Simulation summary

CaAu2In (P63/mmc), (10-10) surface, 4.1 Å film by r²SCAN+SOC -> computed band gap 0.00 eV
FeCo3Al2 (#123), neutral Fe monovacancy (V_Fe), supercell size: 24 atoms by HSE06 hybrid DFT -> average DOS within approximately ±0.4 eV of the Fermi level 0.291 states/eV per atom, spin polarization around the Fermi energy -27.46 %, total spin moment per cell 18.97 Bohr magnetons, highest spin magnetic moment among all atomic sites 3.213 Bohr magnetons